DFT results

Compound  Space group  Theory  Result
SmInS$_3$  Pmc2$_1$  r2SCAN+rVV10  minimum swap energy ΔE$_{swap}$ over pairs of unlike atoms 1.96 eV
TbTiP  P4/nmm  r2SCAN  V/N 19 Å^3/atom
SrLaBi  I4/mmm  r2SCAN+rVV10  crystal density 6.68 g/cc; E$_{coh}$ 3.85 eV atom⁻¹; electronic DOS g(E$_F$) 0.666 per eV per atom
Ca$_3$SnSe$_4$  Pm-3m  r2SCAN+rVV10  shear elastic modulus 34 GPa; elastic modulus 84 GPa